Computed values

Calculations on ScAgSn (space group P6₃mc) with BLYP yield a DOS near EF (about ±0.2 eV) of 0.234 states/eV per atom. Calculations on VCrPt₄ (space group Pmmm) (+3% strain along [010], no Poisson relaxation) with DFT (r2SCAN) (remark: doubtful) yield a DOS near EF (about ±0.2 eV) of 0.801 states/eV per atom, a spin polarization around the Fermi energy of 21.81 %, a largest local magnetic moment (spin contribution) of 3.018 μB, an elastic strain energy of 12.66 meV per atom and an axial stress under uniaxial loading (tensile positive) of 8.832 GPa. With r2SCAN+SOC, we obtain for hafnium disilicide (space group P6₂22) a DOS near EF (about ±0.2 eV) of 0.320 states/eV per atom. Calculations on LaPt3Zn2 (space group P6/mmm) with BEEF-vdW yield a DOS near EF (about ±0.2 eV) of 0.420 states/eV per atom. With HSE12+SOC, we obtain for NbW₃Al₄ (space group Pm) a DOS near EF (about ±0.2 eV) of 0.271 states/eV per atom. With LDA+SOC, we obtain for PdNiP (space group P-62m) (on the lattice of FeNiP) a DOS near EF (about ±0.2 eV) of 0.517 states/eV per atom. Calculations on Hf2SSeTe2 (space group Pm) with optB88-vdW yield a DOS near EF (about ±0.2 eV) of 0.114 states/eV per atom. Calculations on ordered Si₀.₅Sn₀.₅ (space group Amm2) with DFT (r2SCAN) yield a DOS near EF (about ±0.2 eV) of 0.051 states/eV per atom. Calculations on VRuPtAu (space group Pmmm) ((100) in-plane biaxial strain of -1.5%) with r2SCAN+D3(BJ)-ATM (remark: doubtful) yield a DOS near EF (about ±0.2 eV) of 0.756 states/eV per atom, an average Fermi velocity of 3.327 10⁵ m/s, a spin polarization around the Fermi energy of 72.62 %, a largest local magnetic moment (spin contribution) of 1.665 μB, an elastic strain energy of 6.477 meV per atom and a mean in-plane normal stress in the tension-positive convention of -4.892 GPa. Calculations on HfNb₂N (space group P4/nmm) with DFT (LDA) (remark: doubtful: the average over energy may be far from the value at the Fermi level itself, and can even change the other way) yield a DOS near EF (about ±0.2 eV) of 0.817 states/eV per atom. Calculations on Mo₂RhCu (space group Pmmm) with hybrid DFT (HSE06) yield a DOS near EF (about ±0.2 eV) of 0.537 states/eV per atom and an average Fermi velocity of 5.362 10⁵ m/s. Calculations on In3Te4 (space group R-3m) (-0.5% biaxial strain in the (0001) plane) with HISS yield a DOS near EF (about ±0.2 eV) of 0.191 states/eV per atom.